Calculated properties

At the hybrid DFT (HSE06) level, Pt3S5Se in R3 (on the lattice of Mo3S5Se) shows a calculated smallest direct gap of 1.577 eV.

At the PBE0@PBE level, MgLaYO₄ in Aem2 shows a calculated band gap of 6.51 eV.

At the LDA (VWN) level, Hf₂FeN in P6₃/mmc (with the lattice vectors of Hf₂GaN) shows a density of states within about 0.2 eV of the Fermi level of 0.648 states/eV per atom, a spin polarisation near the Fermi level of -12.09 % and a largest spin moment on one atom of 1.468 μB.

At the r2SCAN+rVV10 level, C18H18Cl2N2O2 in P-1 (-3% biaxial strain in the (010) plane, other dimensions held) shows a mean electron effective mass of 2.56 electron masses.